Simulation summary

* A15 Nb3Sn, +2.4% uniaxial deformation along [001]: hybrid DFT (HSE06) calculated bandgap 0.0 eV; vs lab value: unstrained Nb3Sn (A15, Pm-3n): band gap = 0 eV (a metal, no gap)